First-principles data

monoclinic hafnia, molybdenum on the hafnium site (MoHf), total magnetic moment 2 μB for q = 0 and 3 μB for q = -1; DFT-r2SCAN (remark: such values missed their lab check); E(q = 0, R_eq of q = -1) − E(q = 0, R_eq of q = 0) 1.24 eV; S (q = 0, from the q = -1 geometry) 30; ħΩ (charge 0, 0/-1 configuration coordinate) 36 meV; E(q = -1, R_eq of q = 0) − E(q = -1, R_eq of q = -1) 1.28 eV; S (q = -1, from the q = 0 geometry) 38; ħΩ (charge -1, 0/-1 configuration coordinate) 29 meV